Task: estimate the DFT (PBEsol) result for Al₃CNP₂Si (Pm) (at the lattice parameters of Ga₃SiCP₂N).
Answer: calculated smallest direct gap 0.484 eV

Task: estimate the r2SCAN+rVV10 result for KLaHf2O6 (Amm2).
Answer: calculated smallest direct gap 4.318 eV